First-principles data

Compound, Space group, Case, experiment, Functional, Remark, Result
Zn2SnSiN4, #6, -, -, PBEsol on HSE06 bands + SOC, doubtful, "μ_h (300 K, directional average) 23.99 cm² V⁻¹ s⁻¹"
chalcopyrite GaAlN2, -, -, "Al0.5Ga0.5N (alloy, wurtzite, P63mc): hole mobility = 2.7 cm²/(V s) (film, 2.2e+17 carriers per cm³, p-type, Mg-doped, on AlN/sapphire template)", PBEsol on HSE06 bands + SOC, doubtful, "μ_h (300 K, directional average) 44.81 cm² V⁻¹ s⁻¹; μ_h (⊥ c, 300 K) 43.97 cm² V⁻¹ s⁻¹; c-axis hole mobility at room temperature 46.51 cm² V⁻¹ s⁻¹; mean mobility of holes parallel to the strained plane at room temperature 45.24 cm² V⁻¹ s⁻¹; p-type carrier mobility at room temperature, perpendicular to the plane of applied strain 43.97 cm² V⁻¹ s⁻¹"
In2GaP3, #119, under 8 GPa, -, PBEsol on HSE06 bands + SOC, -, "μ_h (300 K, directional average) 369.5 cm² V⁻¹ s⁻¹; μ_h (⊥ c, 300 K) 378.7 cm² V⁻¹ s⁻¹; c-axis hole mobility at room temperature 351.1 cm² V⁻¹ s⁻¹"
AlBP2, #115, -, -, PBEsol on HSE06 bands + SOC, doubtful, "μ_h (300 K, directional average) 466.0 cm² V⁻¹ s⁻¹; c-axis hole mobility at room temperature 451.6 cm² V⁻¹ s⁻¹; 300 K mobility of holes averaged over directions perpendicular to the stress 462.4 cm² V⁻¹ s⁻¹"
TiSiC2, #115, under 1.5 GPa, -, PBEsol on HSE06 bands + SOC, -, "μ_h (300 K, directional average) 216.0 cm² V⁻¹ s⁻¹; μ_h (⊥ c, 300 K) 133.0 cm² V⁻¹ s⁻¹; c-axis hole mobility at room temperature 382.0 cm² V⁻¹ s⁻¹"
SnSi3, #160, +1.6% (0001) biaxial strain, -, PBEsol on HSE06 bands + SOC, "doubtful: the k-mesh, or the interpolation on it, may be too coarse", "μ_h (300 K, directional average) 2234 cm² V⁻¹ s⁻¹; mean mobility of holes parallel to the strained plane at room temperature 3002 cm² V⁻¹ s⁻¹; p-type carrier mobility at room temperature, perpendicular to the plane of applied strain 697.3 cm² V⁻¹ s⁻¹"
Y2CS, #160, -, -, PBEsol on HSE06 bands + SOC, doubtful, "μ_h (300 K, directional average) 66.51 cm² V⁻¹ s⁻¹; μ_h (⊥ c, 300 K) 78.74 cm² V⁻¹ s⁻¹; c-axis hole mobility at room temperature 42.06 cm² V⁻¹ s⁻¹; mean mobility of holes parallel to the strained plane at room temperature 60.40 cm² V⁻¹ s⁻¹; p-type carrier mobility at room temperature, perpendicular to the plane of applied strain 78.74 cm² V⁻¹ s⁻¹"
MgSnN2, #122, -, -, PBEsol on HSE06 bands + SOC, doubtful, "μ_h (300 K, directional average) 28.07 cm² V⁻¹ s⁻¹; μ_h (⊥ c, 300 K) 27.87 cm² V⁻¹ s⁻¹; c-axis hole mobility at room temperature 28.46 cm² V⁻¹ s⁻¹; hole mobility parallel to the applied stress at room temperature 27.87 cm² V⁻¹ s⁻¹; 300 K mobility of holes averaged over directions perpendicular to the stress 28.16 cm² V⁻¹ s⁻¹"
GaPSiTe, #156, -, -, PBEsol on HSE06 bands + SOC, -, "μ_h (300 K, directional average) 296.7 cm² V⁻¹ s⁻¹; μ_h (⊥ c, 300 K) 144.5 cm² V⁻¹ s⁻¹; c-axis hole mobility at room temperature 601.1 cm² V⁻¹ s⁻¹"
ZnGeS2, R3m, -, -, PBEsol on HSE06 bands + SOC, doubtful, "μ_h (300 K, directional average) 23.44 cm² V⁻¹ s⁻¹; μ_h (⊥ c, 300 K) 16.40 cm² V⁻¹ s⁻¹; c-axis hole mobility at room temperature 37.51 cm² V⁻¹ s⁻¹"
InGa3N4, #25, under 4 GPa, -, PBEsol on HSE06 bands + SOC, doubtful, "μ_h (300 K, directional average) 74.69 cm² V⁻¹ s⁻¹"
TaRuSb, #216, under uniaxial strain of +1.2% in the [001] direction, -, PBEsol on HSE06 bands + SOC, -, "μ_h (300 K, directional average) 114.0 cm² V⁻¹ s⁻¹; hole mobility parallel to the applied stress at room temperature 123.4 cm² V⁻¹ s⁻¹; 300 K mobility of holes averaged over directions perpendicular to the stress 109.2 cm² V⁻¹ s⁻¹"